First-principles data

According to r²SCAN+rVV10, a cluster of 2 Ti atoms on Si(111) with each top Si atom bonded to one CH3 (most stable 3D or vertical isomer) has a min. d(Ti–Ti), intracluster of 1.90 Å, a nearest-neighbour distance to surface H of 2.26 Å, a Q_Bader of the cluster of 0.25 e, a net Hirshfeld spin moment of the cluster of 1.8 Bohr magnetons and an E_adh, frozen free-cluster reference (positive = bound) of 0.50 eV.